Computed values

Task: estimate the LDA result for Hf2SnS2Se4 [P3m1] (remark: doubtful: it includes the strain energy of another functional's geometry).
Answer: formation energy -1.07 eV/atom

Q: What does r²SCAN give for In3B2Sb5 [C2/m]?
A: The formation energy is 0.42 eV/atom.